{"compound": "adsorbate-free Si(100) with buckled Si-Si dimers in a p(2×2) arrangement", "system": "surface Si atom (bonded to 3 Si, and to Al of the adsorbate; 0.2 Å below the adsorbate-free surface's top heavy atom) beside reacted AlMe2(OiPr) (split into C4H10AlO (on Si) and CH3 (on Si)), coverage 0.85 per nm²", "method": "HSE06 ΔSCF on r2SCAN+rVV10 geometries", "remark": "its lab check passed, but had no case like this; other products may be lower", "Si 2p3/2 core-level binding energy (CLBE, from the surface's pre-adsorption vacuum level, aligned to one measured peak) [eV]": 104.37, "XPS chemical shift of Si 2p3/2 from the substrate component [eV]": 0.08}